Calculations on gaseous SnH2(NHMe2) (name: (dimethylamine)dihydridotin) with ωB97M-V without VV10//ωB97X-D3(BJ) (remark: not checked against measurements) yield a mean static electronic polarizability of 13.3 Å³.